Computed values

Crystal; Symmetry; Case; Method; Remark; Result
InGaS3; #169; +1% (0001) biaxial strain; DFT-PBEsol; -; "hole eff. mass (directional harmonic avg.) 1.685 m_e; strain energy Es 0.581 meV atom⁻¹; direction-averaged in-plane stress σip (positive for tension) 0.542 GPa"
F (elemental fluorine); #69; at a pressure of 6 GPa; HSE06+D3; doubtful; hole eff. mass (directional harmonic avg.) 2.563 m_e
TiSn3S8; #156; -; r2SCAN+D3(BJ); -; hole eff. mass (directional harmonic avg.) 1.431 m_e
HgB2C8N8; #164; at a pressure of 1.5 GPa; HLE16; doubtful; hole eff. mass (directional harmonic avg.) 3.057 m_e
SrGeF6 (strontium hexafluorogermanate); #148; -; BLYP; doubtful; hole eff. mass (directional harmonic avg.) 6.428 m_e
AgScSeS; #160; -; v2-sregTM; -; hole eff. mass (directional harmonic avg.) 0.334 m_e
Al7As4Sb3; #146; +2.4% [0001] uniaxial strain, lateral dimensions fixed; LAK; -; hole eff. mass (directional harmonic avg.) 0.261 m_e
InAl3BN5; #8; -; SCAN; doubtful; hole eff. mass (directional harmonic avg.) 1.008 m_e
RbMgAgTe2; #119; -; DFT-r2SCAN; doubtful; hole eff. mass (directional harmonic avg.) 0.898 m_e
Cu4Al2InBS8; #5; +1% (001) biaxial strain; DFT-r2SCAN; -; "hole eff. mass (directional harmonic avg.) 0.931 m_e; strain energy Es 1.684 meV atom⁻¹; direction-averaged in-plane stress σip (positive for tension) 1.602 GPa"
SbAs3Te6; #11; -; optPBE-vdW; -; hole eff. mass (directional harmonic avg.) 0.344 m_e
C18H12N4; #2; at a pressure of 1.5 GPa; DFT (LDA); doubtful; hole eff. mass (directional harmonic avg.) 0.628 m_e
RbCl2; #139; +1.5% (110) biaxial strain; DFT-PBEsol; -; "hole eff. mass (directional harmonic avg.) 1.257 m_e; strain energy Es 1.167 meV atom⁻¹; direction-averaged in-plane stress σip (positive for tension) 0.351 GPa"
CdSc2O4; Fd-3m; at 4 GPa; DFT-PBEsol; -; hole eff. mass (directional harmonic avg.) 0.861 m_e
C14H14PtO16; #2; -; OFR2; doubtful; hole eff. mass (directional harmonic avg.) 4.723 m_e
CO2; Pbcn; -; DFT-r2SCAN; doubtful; hole eff. mass (directional harmonic avg.) 3.599 m_e
C4H6N6S3; #15; -; r2SCAN+D3(BJ); -; hole eff. mass (directional harmonic avg.) 2.011 m_e
ZrTiPd2Si2; #160; +0.8% (11-20) biaxial strain; DFT-r2SCAN; -; "hole eff. mass (directional harmonic avg.) 0.695 m_e; median energy of optical transitions 2.823 eV; strain energy Es 1.763 meV atom⁻¹; direction-averaged in-plane stress σip (positive for tension) 2.065 GPa"
MgSc2O4; #64; -; mBEEF; doubtful; hole eff. mass (directional harmonic avg.) 2.188 m_e
Pb4SbBr5; #12; keeping the Ba4SbBr5 lattice; DFT-r2SCAN; doubtful; hole eff. mass (directional harmonic avg.) 0.412 m_e
Na2AgTlF6; #146; at a pressure of 7.5 GPa; SG4; doubtful; hole eff. mass (directional harmonic avg.) 8.722 m_e
TiGe2SiO8; #65; -; LAK; -; hole eff. mass (directional harmonic avg.) 1.542 m_e
PdPtSn2S6; Cm; -; r2SCAN+rVV10; -; hole eff. mass (directional harmonic avg.) 1.145 m_e
RbAlSe2O8; #164; at a pressure of 12 GPa; mBJ; doubtful; hole eff. mass (directional harmonic avg.) 3.056 m_e